First-principles data

At the r2SCAN on r2SCAN+rVV10 geometries level, intact adsorbed C2H4 on pristine Mo(110) (surface concentration Γ = 0.89 nm⁻²) (remark: at best metastable, as a reacted form is lower) shows a work function after adsorption of 4.25 eV.
At the r2SCAN on r2SCAN+rVV10 geometries level, intact adsorbed H2 on O-precovered Ru(0001) (0.25 ML, hcp sites, 2×2) (surface concentration Γ = 0.99 nm⁻²) (remark: partly dissociated, with a bond stretched by over 18%) shows a work function after adsorption of 5.07 eV.